{"formula": "Cd5Ag", "sg": "P-6m2", "case": "on the lattice of Au5Ag", "xc": "r2SCAN+rVV10", "calculated band gap [eV]": 0.00}
{"formula": "F3Mo", "sg": "#12", "xc": "LC-ωPBE", "calculated band gap [eV]": 5.89}
{"formula": "F5GaLi2", "sg": "#123", "xc": "HISS", "calculated band gap [eV]": 8.54}
{"formula": "Ge3Si7", "sg": "#44", "observed": "Si0.7Ge0.3 (alloy, amorphous): optical gap 1.5 eV (film, hydrogenated (a-SiGe:H), Tauc plot)", "xc": "sX-LDA", "calculated band gap [eV]": 0.65}
{"formula": "NaCl-type CdSe", "case": "biaxially strained by +2% in the (001) plane, cell otherwise fixed", "observed": "unstrained CdSe (hexagonal, P63mc): band gap 1.74 eV", "xc": "DFT-HSE06", "remark": "doubtful", "calculated band gap [eV]": 0.49}
{"formula": "GeS3SeSn", "sg": "#6", "xc": "DFT (LDA)", "calculated band gap [eV]": 0.17}
{"formula": "C2GeSi5", "sg": "#25", "xc": "GFN1-xTB (tight binding)", "calculated band gap [eV]": 0.32}
{"formula": "Cd4MgS5", "sg": "#160", "case": "(11-20)-plane biaxial strain: -3.6%", "xc": "vdW-DF2", "calculated band gap [eV]": 0.93}